{"formula": "O vacancy defect near the interface of an amorphous SiO₂ film with a β-Ga₂O₃(2̄01) substrate", "case": "5.7 Å from interface 1 in a-SiO₂, coordinated by 2 Si", "xc": "HSE", "remark": "one site in one model; a metastable level; not converged with the cell's size; this method missed its lab check", "ε(+2/+1) above the β-Ga₂O₃ valence band maximum [eV]": 2.78, "transition level below conduction band of β-Ga2O3 (+2/+1) [eV]": 1.42, "+2/+1 trap level above the valence band edge of amorphous SiO₂ [eV]": 3.47, "trap depth below the conduction band of amorphous SiO₂, +2/+1 transition [eV]": 4.01}